formula  space group  case  functional  remark  activation energy for Al-vacancy-mediated diffusion at equilibrium under Ni-rich conditions, referenced to the most stable site [eV]  Q (V_Al mechanism, equilibrium, Al-rich, from the most stable site) [eV]
Ni₂Al₃  P-3m1, trigonal  Co impurity, chemical potentials bounded by the elemental phases or spontaneous vacancy formation, competing compounds not considered  RPBE on r2SCAN geometries  the same calculation in r2SCAN missed its lab check; this route is in doubt  3.04  6.51